Crystal & Case & Theory & Remark & Result \\
\hline
amorphous 3:1:2 indium-gallium-zinc oxide & H atom (neighbours In at 1.93 Å (which has 5 O), In at 2.05 Å (4 O); nearest O at 2.56 and 2.58 Å) at an O vacancy with one H 2.2 Å away (charge 0; as H on metal; the missing O was bonded to 2 In and 1 Ga; the metals nearest to the vacant site are Ga at 1.7 Å, In at 2.0 Å, In at 2.4 Å, Ga at 3.4 Å and Zn at 3.5 Å) & HSE06 on r²SCAN geometries & not checked against measurements; a learned potential made the glass; this form is never the stable one in HSE06 & ¹H isotropic hyperfine coupling constant 108 MHz; ¹H hyperfine coupling tensor principal component (smallest in magnitude) 103 MHz; A_mid(¹H) (hyperfine principal value of intermediate magnitude) 104 MHz; largest-magnitude principal value of the ¹H hyperfine tensor 117 MHz \\
β-Si3N4(0001) terminated with 6.0 OH and 6.0 NH per nm², at an adsorbed HF coverage of 4.0 per nm² & 1.50 nm² slab cell & RPBE//r²SCAN+rVV10 & a rebuilt layer, which a real surface needn't reach; the starting surface has a lower form & shift of the vacuum level from the unmodified surface, relative to the potential deep in the slab -0.76 eV \\